DFT results

Al4Sr (space group I4/mmm), La-on-Sr substitution, 1 in 5 by revPBE -> density of states within about 0.4 eV of the Fermi level 0.328 states/eV per atom
MoSi2C3 (space group P3m1), neutral C-on-Mo antisite (site 1 of 2), 48-atom cell by r2SCAN -> density of states within about 0.4 eV of the Fermi level 0.241 states/eV per atom
WGeSi (space group I4mm), neutral Ge vacancy, 27-atom cell by PBE -> density of states within about 0.4 eV of the Fermi level 0.344 states/eV per atom
B2 AlCo, Ir-on-Co substitution, 1 in 16 by PW91 (remark: doubtful) -> density of states within about 0.4 eV of the Fermi level 0.445 states/eV per atom
A15 OsMo3, Au-on-Os substitution, 1 in 8 by PBE -> density of states within about 0.4 eV of the Fermi level 0.943 states/eV per atom
GaCuS2 (space group P3m1), neutral S vacancy (next to 3 Cu and 1 Ga), under -4.5% of biaxial strain in the (0001) plane, 36-atom cell by PBE (remark: doubtful: the average over energy may be far from the value at the Fermi level itself, and can even change the other way) -> density of states within about 0.4 eV of the Fermi level 0.126 states/eV per atom
NbHfCN (space group R3m), neutral N vacancy, 28-atom cell by LAK -> density of states within about 0.4 eV of the Fermi level 0.338 states/eV per atom
W2NbHfO8 (space group Pmmm) by PBEsol -> density of states within about 0.4 eV of the Fermi level 0.489 states/eV per atom
C15 Al2Ca by PBEsol -> density of states within about 0.4 eV of the Fermi level 0.503 states/eV per atom
Ti2ZrN3 (space group P-3m1), neutral Zr-on-Ti antisite, 24-atom cell by PBEsol -> density of states within about 0.4 eV of the Fermi level 0.374 states/eV per atom
4H-NbSe2 (space group P-6m2), I-on-Se substitution (site 2 of 4), 1 in 24 by PBEsol (remark: doubtful) -> density of states within about 0.4 eV of the Fermi level 0.682 states/eV per atom
PbK2SiTe4 (space group C2/m), Al-on-Si substitution, 25% Al by PBE -> density of states within about 0.4 eV of the Fermi level 0.476 states/eV per atom